Calculated properties

When Sr2N2Se in I4_1/amd is calculated with r²SCAN, the calculated band gap is 0.85 eV.

When BiSbO2Se in I4mm is calculated with HSE06, the calculated band gap is 1.75 eV.

We ran HSE06 on ordered Ba1.5Sr0.5ScOsO6 in Pn-3m and found that its calculated band gap is 1.67 eV.

When AlGe4 in Cmcm (no spin) is calculated with r²SCAN, the calculated band gap is 0.00 eV.

We ran r²SCAN on W9C in Pmmn and found that its calculated band gap is 0.00 eV.

When AgHg2GaS4 in I-4 is calculated with HSE06, the calculated band gap is 1.11 eV.

We ran HSE06 on vanadium dioxyfluoride (VO2F) in Cc and found that its calculated band gap is 2.86 eV.

When LaAgSb2O5 in Pca21 is calculated with r²SCAN+rVV10, the calculated band gap is 0.39 eV.

We ran r²SCAN+rVV10 on HfZrSnO6 in P2_1/c and found that its calculated band gap is 2.63 eV.

We ran HSE06 on CdAlSbSe in Cc and found that its calculated band gap is 1.52 eV.

Experimentally, B2O3 (phase not stated) has a band gap of 9.0 eV. We ran DD-r²SCANH on beta-boron oxide in Cmc2_1 and found that its calculated band gap is 12.95 eV.

We ran r²SCAN+rVV10 on CoBTe3 in P4/nmm and found that its calculated band gap is 0.00 eV.

When LaInS2 in I4_1/amd is calculated with HSE06, the calculated band gap is 0.16 eV.

In the lab, La2O3 (P-3m1) shows a band gap of 6.0 eV (indirect, approximate). When hexagonal lanthanum oxide is calculated with HSE06, the calculated band gap is 5.29 eV.

When CdAl2SnAs4 in I-4 is calculated with HSE06, the calculated band gap is 1.21 eV.

When niobium oxyphosphate (NbO(PO4)) in I-4m2 is calculated with r²SCAN, the calculated band gap is 2.96 eV.